DFT results

| compound | system | functional | remark | reactive adsorption energy from the gas (negative if exothermic) [eV] |
|---|---|---|---|---|
| InMe3 adsorbed on amorphous SiO2 with 4.1 Si-CH3 per nm² | coverage 0.69 per nm², reacted: split into InC2H6 (on O) and CH3 (on Si), 1 In-C bond opened | HSE06-D3//r2SCAN+rVV10 | not checked against measurements; one small patch, and a learned potential made the glass; other products may be lower | -1.78 |
| InMe3 adsorbed on bare Si(100), with buckled dimers (p(2×2)) | coverage 0.85 per nm², reacted: split into InCH3 (on Si) and 2 × CH3 (on Si), 2 In-C bonds opened | ωB97M-V//r2SCAN+rVV10 | the same calculation in r2SCAN+rVV10 missed its lab check; other products may be lower | -5.01 |
| PCl3 adsorbed on OH-terminated amorphous Al2O3 (7.2 OH nm⁻²) | coverage 0.90 per nm², reacted: split into PCl2 (on O) and HCl (with H from the surface, unbound), 1 P-Cl bond opened | RPBE-D3//r2SCAN+rVV10 | not checked against measurements; one small patch, and a learned potential made the glass; the surface is metastable, as it has a lower form; other products may be lower | -1.34 |
| adsorbed SiCl2 on the hydroxylated (-111) surface of monoclinic HfO2, with 2.3 terminal and 2.3 bridging OH groups per nm² | coverage 0.76 per nm², reacted: split into SiCl (on Hf and O) and Cl (on Hf), 1 Si-Cl bond opened | r2SCAN+rVV10 | not checked against measurements; other products may be lower | -3.16 |